Computed values

When Li8ZrO6 (R-3) is measured, the density is 2.99 g/cm³. GGA-PBE gives Li8ZrO6 in R-3 a unit cell dimension a of 5.508 Å, a unit-cell parameter c of 15.57 Å, a crystallographic density Dx of 2.957 g/cm³ and a mean nearest-neighbour distance of 1.944 Å.
LDA predicts that Cs2Tl2Br3F3 in R3m has a CBM effective mass of 0.49 m_0.
r²SCAN predicts that TaNbAs2O10 in Pm has a formation energy from the elements of -1.99 eV per atom.
MACE-MPA-0 (machine-learned potential) predicts that a sheet of BiSb3Se3Te3 (+2.4% biaxial strain in its plane) has an energy relative to the unstrained structure of 6.766 meV per atom and an average in-plane stress (tensile positive) of 1.329 N/m.
GGA-PBE predicts that TiMo2WTe8 in Pmm2 (+3% biaxial strain in the (010) plane, other dimensions held) has a N(E) within ~0.4 eV of EF of 0.396 states/eV per atom.
MACE-MPA-0 (machine-learned potential) gives SrAl2TiO6 in P4/mmm a mean atomic volume of 10.1 Å^3/atom.
GGA-PBEsol predicts that Ta3PtSi4 in Pm (-1% biaxial strain in the (001) plane) has a maximum first-shell bond length around platinum of 2.371 Å and a perpendicular strain ε⊥ along the (001) normal of 1.816 %.
GGA-PBE gives a sheet of ZnCdP2S6 (-2% biaxial strain in its plane) a CBM effective mass of 0.27 m_0.